Calculated properties

[r2SCAN+rVV10 shifted to the HSE06 gap] C₁₆H₁₄O₅ in P-1: calculated optical absorption onset relative to Eg = 0.13 eV, direct absorption onset at α = 10 μm⁻¹ = 2.61 eV, α_direct at λ = 589 nm = 0.00 per μm, ideal solar conversion efficiency of a 0.5 micron thick PV cell without phonon-assisted absorption = 9.5 %